Calculated properties

PtBi$_4$Te$_3$ in R3m; r2SCAN+rVV10; shear modulus: 15 GPa; Young's modulus: 40 GPa
GaPHI in P3m1; r2SCAN+rVV10; shear modulus: 18 GPa; Young's modulus: 44 GPa